Task: estimate the rev-vdW-DF2 result for the reaction RhCp(CO)2(g) + 5/2 N2O(g) → Rh(s) + 3/4 CpH(g) + CO2(g) + 9/4 CO(g) + 5/2 N2(g) + 1/4 H2O(g) (remark: this method missed its lab check, putting depositions too far uphill).
Answer: reaction energy (electronic) -4.24 eV, free energy change of the reaction at 200 °C, 1 bar of each gas -6.73 eV, free energy change of the reaction at 300 °C, 1 bar of each gas -7.20 eV and free energy change of the reaction at 400 °C, 1 bar of each gas -7.67 eV

Task: estimate the HSE06 on r2SCAN+rVV10 geometries result for Ga,F-codoped polar orthorhombic Hf0.5Zr0.5O2 (Pca2₁) with Ga on 6.25% of cation sites and F on 3.12% of anion sites (σ = 0, one Hf15Zr15Ga2O62F2 SQS supercell, coherent polarization reversal with polar/spacer layer exchange) (remark: another path to the same state is lower).
Answer: calculated bandgap energy (at the transition state) 6.18 eV

Task: estimate the DD-PBE0 + transition-state theory with r2SCAN prefactors result for interstitial H in amorphous In-Ga-Zn oxide (In:Ga:Zn = 4:2:3) (remark: a learned potential made the glass; the activation energy is too high, to judge by measurements).
Answer: standard deviation over samples of the activation energy of the defect's diffusivity at charge +1, 100 to 400 °C 0.18 eV

Q: What does r2SCAN molecular dynamics give for the recoil ejection of CH3 from the surface of α-cristobalite SiO2(101) with 4.9 Si-CH3 per nm² (kick along the outward normal to the group CH3 as a whole, which has 1 C-Si bond to the surface and whose C lies 0.70 Å below the highest atom, 1.63 nm² cell at 0 K, one trajectory after a recoil of 4.817 eV)?
A: The peak restoring force F_max on CH3 is 3.50 eV/Å, the increase in CH3 height at maximum force F_max is 0.520 Å, the θ of ejected CH3 (from the normal, on clearing the surface) is 35 deg, the in-plane centre-of-mass kinetic energy of the CH3 group as it comes free is 0.08 eV, the rotational and vibrational kinetic energy of CH3 on leaving the surface is 0.01 eV and the instantaneous kinetic energy of the substrate atoms as the CH3 breaks clear is 0.13 eV.

Task: estimate the transition-state theory on optB88-vdW//r2SCAN+rVV10 result for tricarbonyl(trimethylenemethane)ruthenium adsorbed on a full inhibitor layer of butanal (bound by butanal → C4H7O* + H*; 3.8 per nm²), less one molecule per cell, on clean TiSi2(001) with the C54 structure (1.57 nm² supercell) (remark: not checked against measurements; the inhibitors move aside, over an unknown barrier; the slab has a lower form; with estimated vibrations).
Answer: Ea(molecular desorption, 250 °C) in the Arrhenius rate law 0.87 eV, 150 °C rate constant for desorption as the intact molecule, as log10(k/s⁻¹) 7.1, 250 °C rate constant for desorption as the intact molecule, as log10(k/s⁻¹) 9.1 and 350 °C rate constant for desorption as the intact molecule, as log10(k/s⁻¹) 10.5

Task: estimate the DFT (r2SCAN) result for an O atom (bonded to 2 Ga and 1 Zn; to 3 Ga without the defect; 1.62 Å from the defect) at an O vacancy (charge 0; the missing O was bonded to 2 Ga and 1 Zn; nearest metals Ga at 1.1 Å, Zn at 2.1 Å, Ga at 2.8 Å, Ga at 3.0 Å and Ga at 3.2 Å) in amorphous InGaZnO4 (remark: not checked against measurements; a learned potential made the glass; with the core hole its sign may differ).
Answer: initial-state ΔBE(O 1s) vs. the O mean in the defect-free film -0.03 eV and O 1s binding energy shift in the initial-state approximation, relative to the same atom without the defect -0.52 eV

Task: estimate the DFT (LDA) result for wurtzite Al0.75Sc0.25N with La on 16.7% of the cation sites ((0001) film at -2% biaxial strain, one quasi-random Al28Sc12La8N48 cell, lowest unconstrained path found for polarization reversal in 48 formula units) (remark: not checked against measurements; the path passes a structure below both polar states).
Answer: ΔEsw (switching barrier) 28.9 meV per formula unit

Task: estimate the scalar-relativistic r2SCAN result for a free pair of neutral manganese and gold atoms (lowest electronic state found, relative to the separated-atom limit) (remark: not checked against measurements).
Answer: E_int at R = 2.2 Å -2.390 eV

Task: estimate the hybrid DFT (HSE06) result for a B_i center in monoclinic HfO2 (P21/c) (charge -2, spin 1/2, about C1 symmetry, nucleus: O with 3 Hf at 2.02 to 2.13 Å, 2.68 Å from the atom with the most spin) (remark: this charge is never the stable one).
Answer: smallest-magnitude principal value of the ¹⁷O hyperfine tensor -8.60 MHz, principal component of A(¹⁷O) with the second-largest magnitude -8.66 MHz, ¹⁷O A-tensor eigenvalue of largest magnitude -22.3 MHz and core-polarization contribution to the ¹⁷O isotropic hyperfine coupling constant 3.56 MHz

Task: estimate the scalar-relativistic MP2 result for a free pair of neutral technetium and silver atoms (lowest electronic state found, relative to the separated-atom limit) (remark: not checked against measurements).
Answer: E_int at R = 1 Å 205.4 eV, E_int at R = 1.1 Å 129.3 eV, E_int at R = 1.2 Å 82.72 eV, E_int at R = 1.3 Å 53.47 eV, E_int at R = 1.5 Å 22.55 eV and E_int at R = 1.8 Å 5.973 eV

Q: What does HSE06 on r2SCAN geometries give for a Ga atom (bonded to 5 O at 1.86 to 2.08 Å) in amorphous multicomponent oxide with In, Ga and Zn cations in a mole ratio of 2:1:1 (sample 1, generated by quenching, no defect introduced) (remark: such values missed their lab check; a learned potential made the glass)?
A: The NQCC C_Q for Ga-71 is 13.6 MHz.

Q: What does rev-vdW-DF2 give for the reaction Ta(NH2)F* → TaF* + NH2* on N-terminated ε-TaN(10-11) (remark: this method missed its lab check)?
A: The intrinsic activation energy of the surface step, from the adsorbed reactant is 0.69 eV.

Task: estimate the ωB97X-D3(BJ) result for gaseous PtBr⁺ (triplet, cation of: platinum monobromide).
Answer: zero-point vibrational energy 0.019 eV and harmonic vibrational wavenumber 302 cm⁻¹

Q: What does r2SCAN+rVV10 give for the reaction [CH3O3S]* + Mo(CO)6 → [CH3O3S]Mo(CO)5* + CO at a full inhibitor layer of methanesulfonic acid (bound by MeSO3H + OH* → CH3SO3* + H2O; 3.6 per nm²) on amorphous Al2O3 film surface with an areal OH density of 7.2/nm² (1.11 nm² supercell) (remark: one patch of a glass that a learned potential made; the slab has a lower form)?
A: The reacting Mo–O bond distance at the saddle point is 2.74 Å and the reacting Mo–C bond distance at the saddle point is 2.93 Å.

Q: What does PBEsol on HSE06 geometries give for Ga on Ti's site in rutile TiO2 (P42/mnm) (charge 0, spin 1/2, about C1 symmetry, nucleus: O with 3 Ti at 1.92 to 2.04 Å, 2.74 Å from the atom with the most spin, mean of 2 alike)?
A: The isotropic hyperfine interaction with the oxygen-17 nucleus is -2.36 MHz, the ¹⁷O axial hyperfine parameter b with A∥ = a + 2b is -5.49 MHz, the oxygen-17 quadrupole coupling constant (QCC) is 1.13 MHz and the net spin within the atom's Voronoi cell is 0.034 electrons.

Q: What does PBEsol ΔSCF on r2SCAN+rVV10 geometries give for a surface Ir atom (bonded to 9 Ir, and to O of the adsorbate; 1.2 Å below the adsorbate-free surface's top heavy atom; one of 2 alike) beside intact adsorbed hexafluoroacetylacetone (enol) on Ir(111)-(2×2)-O (θ = 1/4, fcc sites) (θ = 0.98 nm⁻²) (remark: its lab check passed, but had no case like this; a bond of the surface opens)?
A: The Ir 4f7/2 core-level binding energy (CLBE, Fermi-level reference, aligned to one measured peak) is 60.53 eV and the Ir 4f7/2 binding energy shift relative to the substrate peak is -0.28 eV.

Q: What does PBEsol on rescaled r2SCAN geometries give for a free-standing 2.95 nm thick (110) film of RuAl (Pm-3m) (14 atomic layers, with 7.9 F atoms/nm² adsorbed in an ordered layer on the top face, 300 K, current along [1-10]) (remark: not checked against measurements; functionals differ widely on its moments)?
A: The width-normalized ballistic conductance at ΔEF = -0.2 eV is 36.9 G₀/nm, the width-normalized ballistic conductance at ΔEF = -0.1 eV is 34.0 G₀/nm, the width-normalized ballistic conductance at ΔEF = +0.1 eV is 29.6 G₀/nm and the width-normalized ballistic conductance at ΔEF = +0.2 eV is 26.4 G₀/nm.

Task: estimate the r2SCAN+rVV10 result for the reaction AsH3(g) → AsH2* + H* (dissociative adsorption; AsH2 goes to the Ga atom and H to the N atom) at two bonded surface atoms (bare Ga and bare N) on GaN(10-10) surface without adsorbates (1.32 nm² surface cell) (remark: this method missed its lab check on barriers; a higher saddle may lie on the way).
Answer: activation energy from the adsorbed state 0.76 eV, transition-state energy relative to the separated reactants -0.11 eV and reverse barrier 2.44 eV

Q: What does hybrid DFT (HSE06) give for a vanadium–vacancy pair, with V substituting for Mo and the vacancy on the S sublattice, in free-standing single-layer 2H-MoS2 (remark: such sites, shapes and spins missed their lab check)?
A: The nearest-neighbor V–S distance in charge state +1 is 2.21 Å, the Bader charge on V (q = +1) is 1.44 e, the total spin magnetization for charge state 0 is 1 μ_B, the nearest-neighbor V–S distance in charge state 0 is 2.28 Å, the Bader charge on V (q = 0) is 1.41 e and the total spin magnetization for charge state -1 is 0.0 μ_B.

Task: estimate the ωB97X-D3(BJ) result for the gas-phase abstraction TS for AlF3 + H → AlF2 + HF (doublet reaction channel).
Answer: imaginary frequency magnitude 804 cm⁻¹, Al···H separation in the additional bonding contact between the reactants 1.88 Å, Mayer bond order (MBO) of the additional Al–H bond linking the reactants 0.49, sum of Hirshfeld atomic charges Σq over the fragment from reactant 1 -0.12 e and excess of spin-up over spin-down electrons on the first reactant's atoms 0.76

Task: estimate the scalar-relativistic PBE0 result for an isolated pair of neutral K and Ga atoms (lowest electronic state found, relative to the separate atoms) (remark: not checked against measurements).
Answer: E_int at R = 0.2 Å 10940.1 eV, E_int at R = 0.25 Å 6691.9 eV, E_int at R = 0.3 Å 4314.1 eV, E_int at R = 0.35 Å 2930.8 eV, E_int at R = 0.4 Å 2087.0 eV and E_int at R = 0.45 Å 1535.5 eV

Q: What does B3LYP-D4/C-PCM with no outer waters give for [Ru(C6H4O2)(H2O)4] in aqueous solution (octahedral, singlet, ligand bound by 2 phenolic O; ligand, in any protonation state: catecholate)?
A: The bond length from Ru to the ligand's phenolic O is 2.066 Å, the d_min(Ru–OH2) is 2.152 Å and the longest Ru–OH2 bond length is 2.209 Å.

Q: What does hybrid DFT (HSE06) give for an O atom (bonded to 1 Si at 1.64 Å and 1 Al at 1.68 Å with an angle of 129°; 3.5 Å from the defect's centre; 0.7 Å into the amorphous SiO2 from the interface) at interstitial H (charge +1; 1.5 Å into the amorphous SiO2 from the interface) in a stack of amorphous Al2O3 on amorphous SiO2 (remark: one small model of the interface; includes a wider rearrangement of the stack)?
A: The O IAO charge (ground state) is -0.93 e.

Q: What does DFT (r2SCAN) give for the 180° polarization domain wall on the (010) plane of orthorhombic ZrO2 (space group No. 29, Pca2_1) (tetragonal-like pattern retained with a half-cell shift of the polar layers, biaxial strain of +1% normal to the polar axis) (remark: not checked against measurements)?
A: The domain wall energy per unit area is 227 mJ/m², the domain-wall migration barrier for a one-step shift of the whole wall, with O staying in its cation tetrahedron is 49.3 mJ/m² and the ΔP across the domain wall with O confined to its cation tetrahedron is 94.6 μC/cm2.

Task: estimate the r2SCAN + SOC + Boltzmann transport with a constant relaxation time result for La2Zn17 (R-3m) (r2SCAN structure) (remark: the same calculation in r2SCAN missed its lab check on Hall coefficients for a constant mean free path).
Answer: ordinary low-field Hall coefficient RH for B ∥ a at 295 K (negative for electrons) 1.01 ×10⁻¹⁰ m³/C, low-field ordinary Hall coefficient RH at 295 K for B ∥ c 4.74 ×10⁻¹⁰ m³/C and directionally averaged low-field Hall coefficient R0 at T = 295 K 2.25 ×10⁻¹⁰ m³/C

Task: estimate the r2SCAN+rVV10 result for the band of the Si-H stretch of SiH bonded to three Si (one mode per cell) at the reacting site after the step AsH3(g) → AsH2* + H* (at the two atoms of one dimer (bare Si and bare Si)) on clean, 2×1-reconstructed (001) face of silicon (cell area 2.4 nm²) (remark: not checked against measurements; this method's intensities are noisy on Si and Ge, and weak ones by twofold or more; the product may have lower forms).
Answer: out-of-plane IR intensity per cell 12 km/mol

Task: estimate the HISS result for Al replacing In, plus added H, near the interface of an amorphous Al2O3 layer on amorphous In3GaZn2O8 (depth in a-Al2O3 = 0.1 Å, relative to interface 1) (remark: one site in one model; a metastable level in HSE06; its depth differs with its charge; the same calculation in HSE06 missed its lab check).
Answer: Et − Ev (+3/+2), a-In3GaZn2O8 1.62 eV

Q: What does DFT (PBEsol) give for the rutile phase of TiO2 ((100) film clamped to the lattice of SnO2, space group Pnn2, the ideal rutile cell's axes, single domain at 0 K and fixed strain) (remark: the same calculation in r2SCAN+rVV10 missed its lab check; the cell is polar, so this may be a frozen ferroelectric's response; undoped rutile TiO2 comes out much too soft)?
A: The out-of-plane εr between E = −1 and +1 MV/cm is 44.1, the induced out-of-plane polarisation at a field of 1 MV/cm is 3.82 μC/cm2 and the out-of-plane Wst at 1 MV/cm is 1.91 J/cm³.

Task: estimate the LAK + Boltzmann transport with a constant mean free path result for Na3Hg2 (P42/mnm) (r2SCAN structure) (remark: the same calculation in r2SCAN missed its lab check; so anisotropic that a polycrystal's value can lie far from the mean).
Answer: ordinary low-field Hall coefficient RH for B ∥ a at 295 K (negative for electrons) 0.491 ×10⁻¹⁰ m³/C, low-field ordinary Hall coefficient RH at 295 K for B ∥ c -10.5 ×10⁻¹⁰ m³/C and directionally averaged low-field Hall coefficient R0 at T = 295 K -3.18 ×10⁻¹⁰ m³/C

Q: What does r2SCAN-D4//ωB97X-D3(BJ) give for the gas-phase dissociative ionization e⁻ + SiMe2(NiPr2) → SiMe2 + NiPr2⁺ (rearranged) + 2 e⁻ (remark: not checked against measurements)?
A: The thermodynamic threshold energy at 0 K is 8.10 eV.

Q: What does DFT (PBEsol) give for the band of the umbrella of SiH3 bonded to N (mixed with the antisymmetric deformation of SiH3 bonded to N; one mode per cell) at the reacting site after the step N-H* + SiH3(NiPr2) → N-SiH3* + HNiPr2 on NH2/NH-terminated β-Si3N4(0001) (6.0 NH2 nm⁻², 6.0 NH nm⁻²) (cell area 1.5 nm²) (remark: not checked against measurements; the product may have lower forms)?
A: The out-of-plane IR intensity per cell is 1.2 km/mol.

Q: What does HSE06 + Boltzmann transport with a constant mean free path give for TaReSi (Ima2) (r2SCAN structure, axes c < a < b) (remark: not checked against measurements)?
A: The transverse Lorentz-force magnetoresistance Δρ/ρ (mean over three axes, B × MFP = 100 T nm) is 0.91 %, the transverse Lorentz-force magnetoresistance Δρ/ρ (mean over three axes, B × MFP = 1000 T nm) is 42 %, the ordinary (orbital) longitudinal magnetoresistance averaged over three axes at a field–mean-free-path product of 100 T nm is 0.18 % and the ordinary (orbital) longitudinal magnetoresistance averaged over three axes at a field–mean-free-path product of 1000 T nm is 4.0 %.